{"compound": "Zn2GeSe2S2", "space_group": "Fmm2", "system": "1 + 1 superlattice", "method": "PET-MAD-S 1.6+D3(BJ) (machine-learned potential)", "elastic Debye temperature [K]": 283.4}
{"compound": "In3Ga3P2As2Sb2", "space_group": "Pmn21, #31", "system": "2 + 2 superlattice", "method": "PET-MAD-S 1.6+D3(BJ) (machine-learned potential)", "elastic Debye temperature [K]": 268.9}